Relaxed structures from a DFT study of these cases:
- interstitial B in W (Pm-3n)
- a neutral W vacancy in W (Pm-3n); the lowest of the inequivalent W sites
- B trapped at a vacancy in W (Pm-3n); the lowest of the inequivalent W sites
- B migration by the interstitial mechanism in W (Pm-3n)

They can include metastable forms, forms that only their symmetry keeps from distorting, and reference structures, such as a clean host or a free molecule. Many lattices were held, and may come from another functional. Learned potentials proposed many of the starting structures, and made any amorphous part.

A supercell (1 B and 128 W atoms), relaxed in r2SCAN:
129
Lattice="10.1211 0 10.1211 0 10.1211 10.1211 -10.1211 0 10.1211" pbc="T T T"
W -0.345 2.334 3.667
W -2.601 1.239 5.069
W 2.523 1.325 5.069
W 0.006 2.521 6.266
W -6.326 0.014 7.598
W -3.796 0.009 7.594
W -1.264 0.008 7.58
W 1.265 0.006 7.584
W 3.795 0.01 7.581
W -2.522 2.533 7.572
W 2.562 2.536 7.626
W -1.25 5.056 7.573
W 1.287 5.069 7.609
W 0.012 2.529 8.814
W -5.059 2.537 8.866
W 5.073 2.536 8.87
W 0 7.584 8.856
W -5.062 0.013 10.128
W -7.598 1.263 10.123
W -2.528 1.268 10.112
W 2.523 1.263 10.117
W 7.575 1.256 10.093
W -2.526 3.791 10.107
W 2.529 3.796 10.137
W -5.063 5.061 10.125
W 0 5.054 10.116
W 5.064 5.072 10.139
W -2.529 6.319 10.107
W 2.528 6.329 10.135
W -5.062 2.536 11.398
W 0.001 2.524 11.36
W 5.032 2.533 11.396
W 0.002 7.576 11.384
W 3.775 0 12.646
W -2.529 2.526 12.64
W 7.474 2.508 12.586
W -1.258 5.05 12.642
W -3.783 5.061 12.642
W -2.535 7.572 12.639
W -1.302 10.052 12.616
W 1.241 10.103 12.645
W -6.34 0.016 12.656
W -3.805 0.003 12.653
W -7.63 2.532 12.683
W 2.514 2.531 12.653
W -6.305 5.074 12.668
W 1.264 5.059 12.654
W 3.789 5.068 12.661
W 6.311 5.07 12.652
W 2.53 7.595 12.657
W -5.045 2.546 13.923
W -0.002 2.524 13.892
W 5.02 2.536 13.934
W -5.056 7.609 13.917
W 0.002 7.575 13.916
W 5.057 7.604 13.919
B -8.858 3.315 14.398
W -5.07 0.019 15.178
W 5.039 0.01 15.183
W -2.52 1.254 15.171
W 2.518 1.293 15.181
W -2.49 3.778 15.175
W 2.53 3.818 15.188
W 7.575 3.787 15.166
W -10.08 5.031 15.181
W -4.944 5.123 15.203
W 0.016 5.058 15.181
W 5.059 5.072 15.186
W -2.502 6.319 15.178
W 7.593 6.315 15.176
W -7.552 6.408 15.22
W 2.531 6.352 15.188
W -2.545 8.841 15.176
W 2.517 8.896 15.183
W -0.033 10.085 15.176
W -7.246 3.924 15.375
W 0.012 2.529 16.419
W 5.058 7.6 16.445
W -4.99 2.522 16.474
W 5.051 2.541 16.46
W -5.045 7.62 16.456
W 0.008 7.593 16.451
W 1.265 0.004 17.709
W -2.509 2.528 17.703
W 2.535 2.539 17.719
W -3.765 5.074 17.73
W -1.244 5.065 17.712
W 1.277 5.066 17.721
W 3.804 5.068 17.722
W 6.334 5.06 17.71
W -7.583 7.607 17.726
W -2.521 7.599 17.716
W 2.532 7.598 17.714
W 7.593 7.584 17.699
W 6.326 10.118 17.702
W -6.287 5.096 17.779
W 0.004 2.529 18.936
W -5.05 7.609 18.988
W 0.001 7.591 18.985
W 5.056 7.592 18.975
W -2.535 3.794 20.224
W -0.001 5.052 20.248
W -2.526 6.328 20.244
W 2.527 8.848 20.242
W 7.581 8.844 20.225
W -7.59 8.857 20.248
W -2.526 8.857 20.242
W -0.001 10.119 20.235
W 5.051 10.117 20.233
W 10.114 10.106 20.226
W 2.529 3.788 20.266
W 2.524 6.319 20.252
W -0.036 2.49 21.426
W -5.061 7.605 21.514
W 0.005 7.581 21.515
W 5.056 7.589 21.505
W -1.286 5.041 22.759
W 1.265 5.024 22.81
W -2.528 7.587 22.773
W 2.53 7.585 22.78
W -1.273 10.111 22.766
W 1.252 10.112 22.769
W 6.293 10.104 22.76
W 0.002 7.567 24.045
W -2.533 8.846 25.297
W 2.527 8.896 25.305
W -0.005 10.114 25.295
W 0.006 7.59 26.572
W -1.263 10.114 27.818

A supercell (1 B and 127 W atoms), relaxed in r2SCAN:
128
Lattice="10.1211 0 10.1211 0 10.1211 10.1211 -10.1211 0 10.1211" pbc="T T T"
W -1.086 0.012 2.522
W -0.013 2.552 3.804
W 0.017 0.001 5.043
W 2.515 1.267 5.042
W -2.52 1.27 5.056
W 0.001 2.53 6.337
W -6.323 0.002 7.58
W -3.793 -0.001 7.584
W -1.267 0.003 7.597
W 1.267 -0.001 7.586
W 3.801 0 7.593
W 6.329 -0.001 7.597
W -2.529 2.53 7.59
W 2.53 2.527 7.583
W -1.266 5.064 7.593
W 1.264 5.062 7.589
W -5.062 2.53 8.852
W 0 2.531 8.86
W 5.067 2.528 8.854
W 0.009 7.603 8.855
W -5.07 -0.001 10.121
W -0.002 0.003 10.125
W 5.08 0 10.13
W -7.58 1.275 10.103
W -2.54 1.268 10.126
W 2.535 1.264 10.119
W 7.613 1.268 10.131
W -2.536 3.797 10.124
W 2.529 3.79 10.119
W -5.062 5.059 10.125
W -0.001 5.068 10.123
W 5.058 5.061 10.122
W -2.522 6.329 10.127
W 2.529 6.315 10.122
W -10.069 0.013 10.171
W -5.083 2.521 11.384
W -0.005 2.533 11.389
W 5.07 2.525 11.384
W 0.011 7.604 11.385
W -6.507 0.009 12.64
W -7.641 2.482 12.636
W 2.531 2.526 12.649
W -6.329 5.053 12.649
W 3.795 5.057 12.648
W 2.508 7.616 12.649
W -1.303 0.001 12.653
W 3.831 0 12.651
W 6.426 0.001 12.653
W -2.551 2.521 12.652
W 7.599 2.531 12.652
W -3.801 5.055 12.652
W -1.272 5.059 12.653
W 1.261 5.067 12.65
W 6.321 5.068 12.651
W -2.51 7.596 12.658
B 1.267 9.477 13.315
W -5.088 2.518 13.914
W -0.008 2.526 13.912
W 5.069 2.523 13.913
W -5.048 7.594 13.914
W 0.002 7.563 13.933
W 5.035 7.596 13.918
W -0.007 0 15.18
W -2.546 1.264 15.178
W 2.532 1.261 15.178
W -7.6 3.796 15.169
W -2.543 3.791 15.181
W 2.528 3.785 15.179
W 7.587 3.799 15.18
W -0.005 5.05 15.184
W -5.067 5.056 15.176
W 5.059 5.059 15.179
W -7.593 6.329 15.178
W -2.531 6.322 15.183
W 2.528 6.31 15.181
W 7.584 6.33 15.181
W 2.528 8.838 15.213
W -2.508 8.853 15.178
W -5.046 10.12 15.172
W 5.038 10.116 15.176
W -5.071 2.525 16.444
W -0.003 2.527 16.441
W 5.066 2.528 16.443
W -5.055 7.591 16.444
W 0.001 7.59 16.464
W 5.061 7.589 16.451
W -1.263 0.002 17.722
W 1.266 0.001 17.717
W -2.53 2.526 17.715
W 2.533 2.532 17.707
W -6.326 5.059 17.709
W -3.798 5.059 17.709
W -1.268 5.06 17.712
W 1.263 5.058 17.714
W 3.798 5.06 17.712
W 6.326 5.063 17.713
W -7.589 7.592 17.708
W -2.529 7.593 17.714
W 2.534 7.587 17.724
W 7.597 7.596 17.716
W 0.006 2.529 18.967
W -5.059 7.592 18.973
W 0.001 7.595 18.988
W 5.071 7.592 18.981
W -2.53 3.798 20.244
W 2.524 3.806 20.244
W -0.004 5.066 20.241
W -2.537 6.33 20.244
W 2.532 6.333 20.246
W -7.578 8.845 20.22
W -2.54 8.858 20.249
W 2.538 8.86 20.248
W 7.618 8.857 20.253
W -0.009 2.549 21.499
W -5.073 7.597 21.504
W -0.003 7.594 21.513
W 5.076 7.597 21.51
W -1.269 5.071 22.773
W 1.262 5.055 22.77
W -2.547 7.601 22.774
W 2.536 7.593 22.772
W -3.896 10.12 22.772
W 1.264 10.119 22.774
W -0.005 7.594 24.037
W -0.003 5.065 25.301
W -2.545 8.857 25.3
W 2.535 8.856 25.3
W 0 7.595 26.566

A supercell (1 B and 127 W atoms), relaxed in r2SCAN:
128
Lattice="10.1211 0 10.1211 0 10.1211 10.1211 -10.1211 0 10.1211" pbc="T T T"
W -1.263 0 2.444
W 1.263 0 2.445
W 0 2.531 3.793
W 0 0 5.026
W -2.527 1.264 5.048
W 2.528 1.264 5.048
W -5.061 0 5.06
W 5.061 0 5.06
W 0 5.06 5.06
W 0 2.526 6.322
W -6.327 0 7.588
W -3.8 0 7.594
W -1.264 0 7.583
W 1.264 0 7.582
W 3.8 0 7.595
W 6.327 0 7.589
W -2.53 2.531 7.59
W 2.53 2.531 7.59
W -1.263 5.073 7.593
W 1.263 5.073 7.593
W -5.072 2.527 8.857
W 0 2.54 8.858
W 5.072 2.528 8.858
W 0.001 7.677 8.857
W -5.096 0 10.121
W 0 0 10.121
W 5.095 0 10.121
W -7.677 1.263 10.12
W -2.539 1.264 10.121
W 2.539 1.263 10.121
W 7.676 1.263 10.121
W -2.527 3.8 10.121
W 2.527 3.8 10.121
W -5.061 5.061 10.121
W 0 5.095 10.121
W 5.06 5.06 10.121
W -2.532 6.327 10.121
W 2.531 6.327 10.121
B 0.001 10.117 10.128
W -5.072 2.527 11.384
W 0 2.54 11.384
W 5.072 2.527 11.384
W -0.001 7.676 11.385
W -3.8 0 12.647
W 3.8 0 12.647
W -7.591 2.529 12.649
W 7.591 2.53 12.65
W -1.263 5.073 12.649
W 1.263 5.073 12.649
W -2.53 7.591 12.65
W 2.53 7.591 12.65
W -6.327 0 12.653
W -1.264 0 12.659
W 1.264 0 12.659
W 6.327 0 12.653
W -2.53 2.531 12.652
W 2.53 2.531 12.652
W -6.326 5.059 12.653
W -3.795 5.062 12.653
W 3.795 5.062 12.653
W 6.326 5.059 12.653
W -5.062 2.531 13.914
W 0 2.526 13.92
W 5.062 2.531 13.914
W -5.059 7.59 13.914
W 0 7.589 13.914
W 5.059 7.59 13.914
W 0 0 15.215
W -2.528 1.264 15.193
W 2.528 1.264 15.193
W -7.59 3.793 15.179
W -2.532 3.793 15.184
W 2.532 3.793 15.184
W 7.589 3.793 15.179
W -5.061 5.06 15.181
W 0 5.061 15.181
W 5.061 5.061 15.181
W -7.589 6.328 15.184
W -2.532 6.328 15.179
W 2.532 6.328 15.179
W 7.589 6.328 15.184
W -2.527 8.857 15.17
W 2.527 8.857 15.17
W -5.059 2.531 16.448
W 0 2.532 16.449
W 5.059 2.531 16.448
W -5.062 7.59 16.448
W 0 7.595 16.443
W 5.063 7.59 16.448
W -2.53 2.53 17.713
W 2.53 2.529 17.713
W -1.263 5.048 17.714
W 1.263 5.048 17.714
W -6.326 5.062 17.71
W -3.795 5.059 17.709
W 3.795 5.059 17.71
W 6.326 5.062 17.71
W -7.591 7.591 17.713
W -2.53 7.59 17.711
W 2.531 7.59 17.711
W 7.592 7.592 17.713
W -1.262 0 17.795
W 1.262 0 17.796
W 0 2.445 18.979
W -5.072 7.593 18.979
W 0 7.581 18.979
W 5.072 7.593 18.979
W -2.532 3.794 20.242
W 2.533 3.793 20.242
W 0 5.025 20.242
W -2.527 6.321 20.242
W 2.526 6.321 20.242
W -7.675 8.857 20.242
W -2.54 8.857 20.242
W 2.54 8.857 20.242
W 7.676 8.857 20.241
W 0 2.446 21.506
W -5.072 7.593 21.505
W 0 7.581 21.505
W 5.072 7.593 21.505
W -1.263 5.048 22.77
W 1.263 5.048 22.77
W -2.53 7.59 22.773
W 2.531 7.59 22.773
W 0 7.594 24.041
W -2.528 8.857 25.314
W 2.527 8.857 25.314
W 0 7.589 26.57
